Simulation summary

Ru4FeGa5 in P4/mmm, (110) facet, 4.2 Å thick layer
functional: HSEsol
remark: doubtful
workfunction: 4.79 eV

Hf2TiN2 in C2/m, (001) facet, 22.5 Å thick layer
functional: r²SCAN+SOC
workfunction: 3.16 eV

Au2GaSb in I-42d, (110) facet, 6.4 Å thick layer
functional: LDA
remark: doubtful: the cell's symmetry or starting geometry may have kept it from a lower structure
workfunction: 4.76 eV

Rh2Pd in I4/mmm, (100) facet, 6.7 Å thick layer
functional: SOGGA
workfunction: 4.68 eV

MgHf2Pt4Zn in R-3m, (10-10) facet, 6.5 Å thick layer
functional: HISS
workfunction: 3.93 eV

NbRhCuIn in F-43m, (110) facet, 8.9 Å thick layer
functional: vdW-DF3-opt2
workfunction: 4.55 eV

PtAuSn4 in P4/mmm, (101) surface, 11.4 Å film
functional: PBEsol
workfunction: 4.16 eV

OsAl2 in I4/mmm, (001) facet, 8.3 Å thick layer
functional: WC
workfunction: 3.15 eV

MgHf5Ir6 in Immm, (001) surface, 6.5 Å film
functional: HSE06
remark: doubtful
workfunction: 4.46 eV

Mo2Ru3Ni in P-6m2, (11-20) facet, 8.2 Å thick layer
functional: LDA
remark: doubtful
workfunction: 4.16 eV

Y4RuCu3, (110) film, ~7 Å thick, outermost Cu replaced by Mn
functional: HSE06
workfunction: 3.62 eV

AlCu, (010) film, approximately 8 Å thick, indexed in the unit cell of the ordered structure
functional: MS0
workfunction: 4.60 eV

CaCu2Al2 in I4/mmm, (100) surface, 4.1 Å film
functional: r²SCAN
workfunction: 3.55 eV

YNi2Zn4 in P42/mnm, (001) surface, 8.0 Å film
functional: optPBE-vdW
workfunction: 4.37 eV

orthorhombic perovskite NaOsO3, (100) facet, 5.4 Å thick layer
functional: vdW-DF-cx
workfunction: 4.60 eV

AgCu4 in P4/nmm, (001) facet, 17.1 Å thick layer
functional: PBEsol
remark: doubtful
workfunction: 4.55 eV